| compound | symmetry | method | elastic shear modulus [GPa] | Young's modulus (Y) [GPa] |
|---|---|---|---|---|
| Li3MnAl2NbO7 | Pca21 | r2SCAN+U | 92 | 228 |
| marcasite-type CoSe2 | - | r2SCAN | 52 | 132 |
| KVMoO6 | Cm | r2SCAN+rVV10 | 31 | 77 |
| Ta2Nb2C3 | No. 12 | r2SCAN | 157 | 393 |
| NaCu2Mg2CrV4O16 | No. 12 | r2SCAN | 58 | 149 |
| Ni12Ga7GeAs4 | No. 1 | r2SCAN | 59 | 156 |
| Ta4V5B8 | No. 87 | r2SCAN | 205 | 493 |
| CuPt-ordered In2SbAs | No. 160 | r2SCAN+rVV10 | 24 | 63 |
| BaFeO2 | No. 152 | r2SCAN+U | 30 | 80 |
| Nb12CrAl5C6 | No. 189 | r2SCAN | 108 | 269 |
| Ni3Fe8TeO18 | No. 143 | r2SCAN+U | 86 | 226 |
| Ag2CdGeTe4 | No. 113 | r2SCAN+rVV10 | 13 | 36 |
| Mg2Cu3Si | No. 194 | r2SCAN | 73 | 179 |
| Ti8VMo3Al4 | No. 25 | r2SCAN | 61.5 | 161 |
| Lu2CuFeO5 | P-6m2 | r2SCAN+U | 46 | 126 |
| MgV2O6 | No. 64 | r2SCAN+rVV10 | 38 | 90 |